First-principles data

PW6B95-D3(BJ)//ωB97X-D3(BJ) gives an intermediate in the gas-phase formation of RhH₃(CO)₃ from RhH(CO)₃ and H₂ via oxidative addition (S = 0, new bonds formed and old bonds not yet broken) (remark: not checked against measurements) an enthalpy at 298 K with respect to the infinitely separated reactants of 9.6 kJ mol⁻¹.

r²SCAN-D4//ωB97X-D3(BJ) predicts that the pre-reactive complex in the gas-phase insertion reaction of Nb(CH₃)₃Cl₂ with SiH₂ to give Nb(SiH₂Cl)(CH₃)₃Cl (calculated as a singlet) (remark: not checked against measurements) has an enthalpy at 298 K with respect to the infinitely separated reactants of -106.4 kJ mol⁻¹.